BaMoO$_3$(SeO$_3$) in P2$_1$/c, #14, for T = 300 K | DFT-r2SCAN | lattice thermal conductivity (a) 0.78 W/(m K) | lattice thermal conductivity (b) 1.3 W/(m K) | lattice thermal conductivity (c) 1.1 W/(m K)
ScCoGe in Pnma, #62 | DFT-r2SCAN | rms displacement along one axis at 298 K (Sc) 0.075 Å | rms displacement along one axis at 298 K (Co) 0.071 Å | rms displacement along one axis at 298 K (Ge) 0.069 Å